First-principles data

## zinc-blende BP, titanium substitutional on boron (Ti_B)
r²SCAN with HSE06 band edges + a polaron self-interaction correction results
remark: this method missed its lab check on levels
zero-phonon line for hole capture in charge state 0: 1.28 eV
structural relaxation energy after a defect of charge 0 captures a hole: 0.22 eV
average phonon energy for hole capture in charge state 0: 41 meV
Huang–Rhys factor (lower bound) for hole capture in the 0 charge state: 5.4
classical barrier ΔEb for non-radiative hole capture in the 0 charge state: 1.27 eV
300 K emission peak width (FWHM) for capture of a VBM hole by the 0 charge state: 0.28 eV

## monoclinic YAl3N4 [Cm, #8], zinc substitutional on aluminum (Zn_Al), an ordered alloy, on the 2a site with 4 N neighbours at a mean 1.96 Å
DD-RSH-CAM results
remark: this method missed its lab check on levels
E_ZPL (electron capture, initial charge 0): 3.10 eV
relaxation energy for electron capture in charge state 0: 0.74 eV
average phonon energy ⟨ħω⟩ for electron trapping at a defect of charge 0: 64 meV
S (Huang–Rhys, lower bound) for e⁻ capture at q = 0: 11.5
classical barrier height Eb for radiationless electron capture at defect charge 0: 1.89 eV
emission peak energy for radiative electron capture in charge state 0: 2.36 eV

## rhombohedral Pb2ZrTiO6 [R3m, #160], interstitial carbon atom (C_i)
r²SCAN with HSE06 band edges results
remark: a lower state may be missing
zero-phonon line for hole capture in charge state -2: 2.53 eV
structural relaxation energy after a defect of charge -2 captures a hole: 0.77 eV
average phonon energy for hole capture in charge state -2: 60 meV
classical barrier ΔEb for non-radiative hole capture in the -2 charge state: 1.01 eV
300 K emission peak width (FWHM) for capture of a VBM hole by the -2 charge state: 0.56 eV

## wurtzite BeO [P63mc, #186], tantalum substitutional on beryllium (Ta_Be)
DD-RSH-CAM results
E_ZPL (electron capture, initial charge +2): 5.95 eV
relaxation energy for electron capture in charge state +2: 1.26 eV
average phonon energy ⟨ħω⟩ for electron trapping at a defect of charge +2: 108 meV
S (Huang–Rhys, lower bound) for e⁻ capture at q = +2: 11.6
classical barrier height Eb for radiationless electron capture at defect charge +2: 4.38 eV
emission peak energy for radiative electron capture in charge state +2: 4.69 eV

## B-Nb2O5 [C2/c], W on Nb's site
DD-RSH-CAM results
remark: a lower state may be missing
zero-phonon line for hole capture in charge state 0: 4.07 eV
structural relaxation energy after a defect of charge 0 captures a hole: 1.01 eV
average phonon energy for hole capture in charge state 0: 88 meV
Huang–Rhys factor (lower bound) for hole capture in the 0 charge state: 11.6
classical barrier ΔEb for non-radiative hole capture in the 0 charge state: 2.31 eV
peak photon energy emitted if hole capture by the 0 charge state is radiative: 3.06 eV

## 2H-AlN, interstitial tantalum atom (Ta_i)
r²SCAN with HSE06 band edges results
remark: a lower state may be missing; an unsure finite-size correction
zero-phonon line for hole capture in charge state +2: 3.03 eV
structural relaxation energy after a defect of charge +2 captures a hole: 0.65 eV
average phonon energy for hole capture in charge state +2: 82 meV
Huang–Rhys factor (lower bound) for hole capture in the +2 charge state: 8.0
classical barrier ΔEb for non-radiative hole capture in the +2 charge state: 2.17 eV
300 K emission peak width (FWHM) for capture of a VBM hole by the +2 charge state: 0.57 eV

## zinc-blende GaP [F-43m], Ta on Ga's site
DD-RSH-CAM results
E_ZPL (electron capture, initial charge +1): 1.45 eV
relaxation energy for electron capture in charge state +1: 0.14 eV
average phonon energy ⟨ħω⟩ for electron trapping at a defect of charge +1: 32 meV
S (Huang–Rhys, lower bound) for e⁻ capture at q = +1: 4.3
classical barrier height Eb for radiationless electron capture at defect charge +1: 3.10 eV
emission peak energy for radiative electron capture in charge state +1: 1.31 eV

## rock-salt MgO, copper substitutional on magnesium (Cu_Mg)
DD-RSH-CAM results
remark: this method missed its lab check on levels
zero-phonon line for hole capture in charge state -1: 6.11 eV
structural relaxation energy after a defect of charge -1 captures a hole: 1.49 eV
average phonon energy for hole capture in charge state -1: 73 meV
Huang–Rhys factor (lower bound) for hole capture in the -1 charge state: 20.3
classical barrier ΔEb for non-radiative hole capture in the -1 charge state: 3.59 eV
peak photon energy emitted if hole capture by the -1 charge state is radiative: 4.62 eV

## triclinic ordered Hf0.5Zr0.5O2 [P-1, #2], interstitial magnesium atom (Mg_i), an ordered alloy
HSE06 results
remark: the carriers may be the host's own; a lower state may be missing; a charge may not be stable; this method missed its lab check on levels
zero-phonon line for hole capture in charge state +1: 4.77 eV
structural relaxation energy after a defect of charge +1 captures a hole: 1.10 eV
peak photon energy emitted if hole capture by the +1 charge state is radiative: 3.67 eV
300 K emission peak width (FWHM) for capture of a VBM hole by the +1 charge state: 0.68 eV

## hexagonal BN, sulfur substitutional on nitrogen (S_N)
HSE06 results
remark: this method missed its lab check on levels
zero-phonon line for hole capture in charge state 0: 4.00 eV
structural relaxation energy after a defect of charge 0 captures a hole: 0.64 eV
average phonon energy for hole capture in charge state 0: 94 meV
Huang–Rhys factor (lower bound) for hole capture in the 0 charge state: 6.8
classical barrier ΔEb for non-radiative hole capture in the 0 charge state: 4.43 eV
peak photon energy emitted if hole capture by the 0 charge state is radiative: 3.36 eV

## B-Ta2O5 [C2/c, #15], molybdenum substitutional on tantalum (Mo_Ta)
HSE06 results
zero-phonon line for hole capture in charge state 0: 2.87 eV
structural relaxation energy after a defect of charge 0 captures a hole: 1.05 eV
average phonon energy for hole capture in charge state 0: 84 meV
Huang–Rhys factor (lower bound) for hole capture in the 0 charge state: 12.5
classical barrier ΔEb for non-radiative hole capture in the 0 charge state: 0.78 eV
peak photon energy emitted if hole capture by the 0 charge state is radiative: 1.82 eV

## 2H-WSe2, titanium substitutional on tungsten (Ti_W)
DD-RSH-CAM results
remark: this method missed its lab check on levels
zero-phonon line for hole capture in charge state -2: 0.81 eV
structural relaxation energy after a defect of charge -2 captures a hole: 0.02 eV
peak photon energy emitted if hole capture by the -2 charge state is radiative: 0.80 eV
300 K emission peak width (FWHM) for capture of a VBM hole by the -2 charge state: 0.07 eV

## rhombohedral ZnInGaO4 [R3m, #160], lithium substitutional on gallium (Li_Ga)
r²SCAN with HSE06 band edges + a polaron self-interaction correction results
E_ZPL (electron capture, initial charge -1): 1.23 eV
relaxation energy for electron capture in charge state -1: 0.90 eV
average phonon energy ⟨ħω⟩ for electron trapping at a defect of charge -1: 48 meV
S (Huang–Rhys, lower bound) for e⁻ capture at q = -1: 18.8
classical barrier height Eb for radiationless electron capture at defect charge -1: 0.03 eV

## yttrium aluminum garnet (Y3Al5O12), interstitial copper atom (Cu_i)
r²SCAN with HSE06 band edges results
remark: a lower state may be missing
E_ZPL (electron capture, initial charge +2): 4.25 eV
relaxation energy for electron capture in charge state +2: 1.64 eV
average phonon energy ⟨ħω⟩ for electron trapping at a defect of charge +2: 56 meV
classical barrier height Eb for radiationless electron capture at defect charge +2: 1.05 eV
300 K emission peak width (FWHM) for capture of a CBM electron by the +2 charge state: 0.80 eV

## 3R-MoS2, carbon substitutional on sulfur (C_S), on the 3a site with 3 Mo neighbours at a mean 2.40 Å
r²SCAN+rVV10 with HSE06 band edges results
E_ZPL (electron capture, initial charge 0): 0.74 eV
relaxation energy for electron capture in charge state 0: 0.17 eV
average phonon energy ⟨ħω⟩ for electron trapping at a defect of charge 0: 52 meV
S (Huang–Rhys, lower bound) for e⁻ capture at q = 0: 3.3
classical barrier height Eb for radiationless electron capture at defect charge 0: 0.47 eV
300 K emission peak width (FWHM) for capture of a CBM electron by the 0 charge state: 0.25 eV

## 2H-MoTe2 [P63/mmc], Cl on Te's site
DD-RSH-CAM results
remark: this method missed its lab check on levels
zero-phonon line for hole capture in charge state 0: 0.77 eV
structural relaxation energy after a defect of charge 0 captures a hole: 0.26 eV
average phonon energy for hole capture in charge state 0: 18 meV
Huang–Rhys factor (lower bound) for hole capture in the 0 charge state: 14.2
classical barrier ΔEb for non-radiative hole capture in the 0 charge state: 0.26 eV
peak photon energy emitted if hole capture by the 0 charge state is radiative: 0.51 eV